Simulation summary

## Sc-substituted wurtzite GaN (25% of all cation sites) with neighboring c-plane cation layers filled one by one, σ = 0, Ga$_{36}$Sc$_{12}$N$_{48}$ supercell
r2SCAN+rVV10 results
remark: this method missed its lab check
electronic dielectric constant in the basal plane: 5.80
ε$_∞$,∥: 5.73